Calculated properties

compound, system, theory, remark, result
amorphous Ga2O3, "O atom (bonded to 3 Ga; 3.64 Å from the defect) at interstitial H (charge -1; as a hydroxyl; nearest metals Ga at 2.4 Å, Ga at 2.7 Å, Ga at 2.8 Å, Ga at 2.9 Å and Ga at 3.1 Å)", r2SCAN, "such values missed their lab check; a learned potential made the glass; metals trap two of the electrons, and in HSE06 such forms are almost never as stable as charge +1", ¹⁷O quadrupole coupling constant (C_Q) 6.24 MHz; EFG tensor asymmetry 0.18
a-InGaZnO4 (cooling rate 3 K/ps), "O atom (bonded to 3 In and 1 Zn; 3.29 Å from the defect) at interstitial H (charge +1; as a hydroxyl; nearest metals Zn at 2.6 Å, Ga at 2.6 Å, Zn at 2.7 Å, In at 2.8 Å and In at 3.2 Å)", LAK on r2SCAN geometries, such values missed their lab check; a learned potential made the glass; includes a lasting rearrangement of the glass, ¹⁷O quadrupole coupling constant (C_Q) 2.09 MHz
a-InZnO (In:Zn = 1:1), "O atom (bonded to 2 In and 2 Zn at 1.96 to 2.37 Å), no defects, quench #2", r2SCAN with semicore states, such values missed their lab check; a learned potential made the glass, ¹⁷O quadrupole coupling constant (C_Q) 2.56 MHz
amorphous In-Ga-Zn oxide (In:Ga:Zn = 1:1:2), "O atom (bonded to 1 In, 1 Ga and 1 Zn; 2.72 Å from the defect) at an O vacancy holding two H (charge 0; as two H on metals; the missing O was bonded to 1 In, 1 Ga and 2 Zn; nearest metals In at 1.9 Å, Zn at 2.4 Å, Zn at 2.4 Å, Ga at 2.7 Å and Zn at 3.4 Å)", r2SCAN, "such values missed their lab check; a learned potential made the glass; includes a lasting rearrangement of the glass; the sign means little, as η is near 1", ¹⁷O quadrupole coupling constant (C_Q) 3.46 MHz; EFG tensor asymmetry 0.95